Calculated properties

Q: What does RPBE give for the [1-10](3 3 10) symmetric tilt grain boundary in C11b-type WSi2 (remark: not checked against measurements)?
A: The separation work is 2.95 J/m^2.

Task: estimate the r2SCAN result for the Σ31 (651)[-111] symmetric tilt grain boundary in bcc Fe (remark: not checked against measurements; r2SCAN probably overstates its magnetism; may depend on the cell's size).
Answer: separation work 4.11 J/m^2

Task: estimate the RPBE result for the Σ17 (223)[1-10] symmetric tilt grain boundary in CsCl-type NiAl (remark: not checked against measurements; the cut leaves faces that lie above the crystal's plain ones; may depend on the cell's size).
Answer: separation work 2.98 J/m^2

Q: What does RPBE give for 8 C atoms per nm² between two CsCl-type RhAl(110) crystals (written bottom/top, parallel close-packed rows) (remark: the same calculation in r2SCAN missed its lab check; an idealized interface)?
A: The smallest work of separation among the possible fracture planes is 1.98 J/m^2.